Calculated properties

When an O vacancy with added 2 F near the interface of SiO2 on Si(001) (model 3) (at a depth of 0.3 Å in the Si from interface 1) is calculated with TASK (remark: one site in one model; one charge is only metastable; includes a wider rearrangement of the stack; the same calculation in HSE06 missed its lab check), the +2/0 trap level above the silicon valence band edge is -1.06 eV and the +1/0 trap level above the silicon valence band edge is -1.57 eV. When aqueous [Cd(SO4)(OH)(H2O)3]⁻ (trigonal bipyramidal, singlet, ligand bound by 1 sulfuryl O; ligand, in any protonation state: sulfate) is calculated with B3LYP-D4/C-PCM with 12 explicit outer waters, the mean bond length from Cd to the ligand's sulfuryl O is 2.347 Å, the Cd–O(H) bond length (avg.) is 2.184 Å, the mean Cd–O(water) bond distance is 2.301 Å, the no. of H-bonds donated to outer H₂O is 4 and the number of hydrogen bonds accepted from outer-sphere water molecules is 7.